Computed values

Formula & Symmetry & Case & Method & Remark & Result \\
\hline
intermetallic Mo₃Al & Pm3̄n, No. 223 & ruthenium diffusion via vacancies, on the Mo sublattice, in a pair with one Mo vacancy & PBEsol on r²SCAN geometries & not checked against measurements & vacancy–solute binding energy, positive for attraction 0.35 eV \\
monolayer boron phosphide on a polar monolayer of CuInP2Se6 & - & 2×2 on 1×1 cells, the polar layer strained to fit, as the polar layer's dipole switches from away from boron phosphide to toward it & rev-vdW-DF2 with spin-orbit coupling & not checked against measurements & change in the valence band offset (boron phosphide's edge minus the polar layer's) -0.265 eV; change in the conduction band offset (boron phosphide's edge minus the polar layer's) -0.408 eV; change in the mean electrostatic potential at boron phosphide's atoms relative to the polar layer's 0.295 V \\
bulk GaP (F-43m) in which 1.56% of the phosphorus sites are occupied by carbon (impurity density 3.9×10²⁰ cm⁻³) & - & non-SOC calculation, ordered array of neutral impurities, host at its undoped r2SCAN lattice constants & DFT-r2SCAN & not checked against measurements & VBM energy of the doped crystal relative to the pristine VBM, after alignment at the host cores 0.026 eV; Bloch spectral weight of the VB edge 99 %; C contribution to the valence band maximum 1.3 %; dopant-induced CB edge shift (host-core reference) 0.026 eV; fraction of spectral weight preserved at the conduction band edge 99 %; carbon character of the conduction band edge 0.2 % \\
Mg in place of Hf at the 180° domain wall on (010) in polar orthorhombic (Pca21) HfO2 & - & with the tetragonal pattern kept and the polar layers in register, charge -2, defect at (0, 0, 0) of the non-polar parent's cell, one defect per 53 Å² of wall & PBEsol on r²SCAN+rVV10 geometries & not checked against measurements; uncorrected for its images' field, which can attract the wall & defect–wall interaction energy, with attraction counted as positive 0.051 eV; defect energy offset between the two domains, magnitude 0.002 eV \\
zero-bias MIM junction of FE Hf₀.₅Zr₀.₅O₂(001) (Pca2_1) with Mo(110) on both sides & - & N = 8 cation planes, ordered solid solution, bcc Mo coherently strained to the film, abrupt single-domain slab, P measured from cubic Fm-3m fluorite, one monolayer of W in place of the top electrode's first plane, polarized away from the top interface & HSE06 band edges on the r²SCAN+rVV10 line-up & this method missed its lab check & conduction-band offset from the electrode Fermi level (P away from the interface) 1.94 eV; Schottky barrier for electrons ΦBn (P toward the contact) 2.01 eV; Schottky barrier for holes ΦBp (P away from the contact) 3.82 eV; Schottky barrier for holes ΦBp (P toward the contact) 3.75 eV \\
non-crystalline In-Ga oxide of metal composition In:Ga = 1:5 & - & O atom (neighbours Ga at 1.83 Å (which has 4 O), Ga at 1.85 Å (3 O), Ga at 2.02 Å (5 O); 3.01 Å from the defect) at an O vacancy (charge +1; the missing O was bonded to 3 Ga; nearest metals Ga at 1.9 Å, Ga at 2.0 Å, Ga at 2.4 Å, Ga at 2.9 Å and In at 3.7 Å) & HSE06 on r²SCAN geometries & a learned potential made the glass; this form is never the stable one in HSE06 & s-projected atomic spin population (PAW sphere) 0.004 electrons; l = 1 projected spin population in the atom's PAW augmentation sphere 0.042 electrons \\
wz-AlN:Li,Ta with 8.33% Li and 8.33% Ta as percentages of all cation sites & - & zero stress, one Al₄₀Li₄Ta₄N₄₈ SQS supercell, best unconstrained minimum-energy path found for switching 48 f.u. & HSE06 on r²SCAN+rVV10 geometries & not checked against measurements & ferroelectric switching barrier 54.6 meV per formula unit \\
NH₄⁺-assisted cleavage by F⁻ of the Si–N bond in a Si(CH₂SiH₃)(OH)₂-NHSiH₃ cluster representing SiCN in water & - & 3 extra explicit H2O, [preassociated etchant] = 1 M, associative mechanism & ωB97M-V/SMD//B3LYP-D4 & this method missed its lab check & E_elec(RC) rel. to isolated reactants -54.1 kJ/mol; electronic energy of the first transition state (Si-F bond formation) relative to the separated reactants -25.5 kJ/mol; ΔEel (separated reactants → INT1 adduct) -41.5 kJ/mol; electronic energy ΔE of the second TS (transfer of H) measured from the separated reactants -10.7 kJ/mol; electronic energy of the second reaction intermediate (adduct) measured from the reactants at infinite separation -48.2 kJ/mol; electronic energy of TS3 (H transfer) relative to the separated reactants -31.9 kJ/mol \\